GLLB-SC run on PbGe₃Si₂N₈ [R3̄m, no. 166] finished: mean electron effective mass = 0.32 m_e
DFT (r2SCAN) run on ordered AgCl₀.₇₅Br₀.₂₅ [I4̄2m, no. 121], -1.5% uniaxial strain along [001] finished: mean transverse strain = 0.725 %
DFT (r2SCAN) run on Rb₂PdS₂ [Immm, no. 71], on the lattice of K2PdS2 finished: static dielectric constant = 7.6
DFT (r2SCAN) run on NbCoGa₂ [P4/mmm, no. 123] (remark: without LO-TO splitting) finished: highest zone-center phonon frequency = 253 cm-1
DFT (PBEsol) run on NaAg₂BiCl₆ [R3, no. 146] finished: volume = 25.3 Å³/atom
DFT (PBEsol) run on ZnY₂ScN [P4/mmm, no. 123] finished: elastic constant C33 = 188.2 GPa, elastic constant C44 = 62.37 GPa, Drude plasma energy (mean over directions) = 2.673 eV, Drude plasma energy (in the basal plane) = 2.703 eV, Drude plasma energy (along c) = 2.612 eV, resistivity times mean free path, ρλ (mean over directions) = 16.87 10⁻¹⁶ Ω m²
MACE-MPA-0 (machine-learned potential) run on CdInAsS [R3m, no. 160], +0.75% uniaxial strain along [0001] finished: volume = 28.2 Å³/atom
DFT (PBEsol) run on MnPd₅ [Cmmm, no. 65] finished: bulk modulus = 187 GPa
PET-MAD-S 1.6 (machine-learned potential) run on LaGa₆Al [P4/mmm, no. 123] finished: bulk modulus = 73 GPa
DFT (r2SCAN) run on Nb₃VW₂ [P3m1, no. 156] finished: volume = 16.4 Å³/atom
DFT (r2SCAN) run on PtNiGe₂Si₂ [R3̄m, no. 166], -1.2% uniaxial strain along [0001] finished: lowest optical phonon at the zone centre (negative if imaginary) = 58.39 cm⁻¹
MACE-MPA-0 (machine-learned potential) run on IrWO5 [Amm2] (remark: without LO-TO splitting) finished: highest zone-center phonon frequency = 804 cm-1
HSE12 run on W2MnRu [Fm-3m] (remark: doubtful: the cell isn't fully relaxed) finished: net magnetic moment = 0.79 μB/atom
DFT (r2SCAN) run on BaAu₂GaGe [I4̄m2, no. 119], -1.5% biaxial strain in the (110) plane finished: lowest optical phonon at the zone centre (negative if imaginary) = 55.79 cm⁻¹
DFT (PBEsol) run on SrMgAg2Si2 [P-3m1] finished: volume = 20.1 Å³/atom
B1WC run on Sr2SCl2 [R-3m] finished: calculated smallest direct gap = 5.239 eV
DFT (r2SCAN) run on fcc calcium, -1.5% uniaxial strain along [111] finished: lattice constant a = 5.547 Å, density = 1.560 g/cm³, mean distance to the nearest neighbour = 3.900 Å, shortest distance from Ca to its first shell of neighbours = 3.900 Å, longest distance from Ca to its first shell of neighbours = 3.945 Å, mean transverse strain = 0.225 %; vs measured: unstrained Ca (cubic, Fm-3m): density = 1.54 g/cm³; unstrained Ca (α, fcc, Fm-3m): a = 5.571 Å (298 K)
PET-OMAD-S (machine-learned potential) run on AlGa₃P₃As [Pm, no. 6] finished: bulk modulus = 76 GPa
PET-OMAD-S (machine-learned potential) run on ordered Sn₀.₂₅Ge₀.₃₇₅Si₀.₃₇₅ [Pm, no. 6] finished: shear modulus (Hill average) = 33.02 GPa, Young's modulus (Hill average) = 84.35 GPa, Poisson's ratio (Hill average) = 0.278, Vickers hardness (empirical estimate) = 4.985 GPa, longitudinal speed of sound in a polycrystal = 4.811 km/s, transverse speed of sound in a polycrystal = 2.670 km/s
DFT (PBEsol) run on Y2PdAg [P4/mmm] finished: bulk modulus = 86 GPa
DFT (PBEsol) run on SnSi₂ [Imma, no. 74], -1.5% biaxial strain in the (001) plane finished: volume = 23.7 Å³/atom
mBEEF run on NaLiSc₂Te₄ [I4̄, no. 82] finished: volume = 36.6 Å³/atom
DFT (LDA) run on TiPtAu₂ [P4/mmm, no. 123] finished: volume = 15.8 Å³/atom
DFT (r2SCAN) run on RuCoGa2 [C2/m] finished: highest zone-centre vibration of the computed cell = 290.8 cm⁻¹